Computed values

unsupported (-111) nanosheet comprising 6 cationic layers of m-HfO2 (P21/c), bare, doped with 1 Ti for Hf per 44 Å² cell, dopants in the second cation layer
functional: one-shot HSE06 on r2SCAN+rVV10 orbitals and geometries
remark: the same calculation in r2SCAN+rVV10 missed its lab check
ΔE_seg(Ti) referenced to the slab centre (favourable if < 0): 0.035 eV per Ti